vdW-DF-cx run on In2 Mo1 S2 (P-6m2, no. 187) finished: net magnetization = 0.00 μB per atom
r2SCAN meta-GGA run on Cl2 O6 Sr1 (P21, no. 4) finished: net magnetization = 0.00 μB per atom
r2SCAN meta-GGA run on monoclinic Co4Al13(100) (C2/m, no. 12), treated as non-magnetic finished: surface energy per unit area = 1.45 J m-2
r2SCAN+rVV10 run on Ba1 Ir2 Ra6 Te2 (P-3m1, no. 164) finished: cell volume per atom = 46.9 A^3/atom
r2SCAN+U+rVV10 run on F1 O1 V1 (P21/m, no. 11) finished: largest site-resolved magnetic moment = 1.57 Bohr magnetons, magnetisation μ_0M = 0.78 T, energy of the lowest non-ferromagnetic order relative to the ferromagnetic state = 3 meV per magnetic atom
G0W0@r2SCAN run on Cu1 Se1 (F-43m, no. 216) finished: electron inelastic mean free path λ at 5 eV in the G0W0 approximation = 4.3 nm, τ_h at 2 eV (G₀W₀) = 2.5 fs, G0W0 hole inelastic mean free path at 2 eV = 0.6 nm
r2SCAN meta-GGA run on PtGeO4 (I41md) finished: net magnetization = 0.00 μB per atom
r2SCAN meta-GGA run on BiSn4PTe4 (C2/m) finished: E_form = -0.17 eV per atom
r2SCAN+rVV10 run on Cu2ZnNiTe4 (I-42m) finished: density ρ = 6.31 g/cm^3, energy above the convex hull of competing phases = 114 meV/atom, E_coh per atom = 3.24 eV per atom, DOS(E_F) = 0.60 per eV per atom
Meep, on r2SCAN with the gap of HSE06 run on AgCu2TaTeSe3 (Cm), gap: HSE06, wavelength: 193, period: 100, width: 30, height: 150 finished: wire grid polarizer contrast ratio at 193 nm = 38.8 dB, TM transmittance of the wire-grid polarizer at 193 nm = 27 %
time-dependent r2SCAN run on wurtzite AlP finished: position of the main maximum of −Im(1/ε) in TD-DFT = 16.8 eV
r2SCAN+rVV10 run on Ga2 In1 Se4 (Cc, no. 9) finished: density ρ = 5.05 g/cm^3, energy above the convex hull of competing phases = 30 meV/atom, E_coh per atom = 3.43 eV per atom
AMSET without the carriers' screening of phonons (r2SCAN's bands fitted to HSE06's, with spin-orbit coupling) run on Te2Se (C2), temperature: 900, bands: hse06, carriers: electrons, doping: 19 finished: relative contribution of polar optical phonons to electron scattering in the pure crystal at 900 K = 66 %, polar optical phonon scattering rate of electrons in the pure crystal at 900 K = 51.4 per ps, AMSET thermopower at n = 10¹⁹ cm⁻³ and T = 900 K = -352 uV/K
r2SCAN, from the optical spectrum run on Hf1 Li1 S2 (P63/mmc, no. 194), wavelength: 633, thickness: 10 finished: Drude plasma frequency = 2.93 eV
r2SCAN+DMFT at 600 K with U = 6 eV and no U on the anions, paramagnetic, from the conductivity under 0.5 eV run on Ga1 Ge6 Ni11 O24 (P-3m1, no. 164), u: 6.0, double counting: following, bands: r2scan, kelvin: 600, wavelength: 5000 finished: ħω_p (DMFT, σ(ω) integrated from 0 to 0.5 eV) = 1.57 eV
r2SCAN+U with independent particles and r2SCAN+U's gap, where absorption reaches 1 per μm run on MnFe2TiO6 (R3) (remark: by direct transitions alone, 0.05 eV above the indirect gap) finished: photon energy at which the absorption coefficient reaches 1 μm⁻¹ = 1.45 eV